When an N atom (bonded to 2 C and Hf; one of 2 alike) of intact adsorbed HfCp(NMe2)3 on fluorinated monoclinic HfO2(-111), with 18.3 F per nm² (coverage 0.76 per nm²) is calculated with r2SCAN on r2SCAN+rVV10 geometries (remark: the surface is metastable, as it has a lower form; a bond of the surface opens), the Bader charge of N (ground state) is -1.29 e, the Bader charge of N (with the core hole, counting its charge) is -1.20 e, the adsorbate's gain of Bader electrons with the core hole (which overstates the charge transfer) is 0.08 and the range of the initial-state N 1s shifts over the like atoms (highest less lowest) is 0.25 eV.